Computed values

ωB97X-D3(BJ) run on gaseous ZrCl2Br2, name: dibromodichlorozirconium finished: zero-point energy = 0.119 eV, lowest harmonic wavenumber = 68 cm-1, highest harmonic wavenumber = 441 cm-1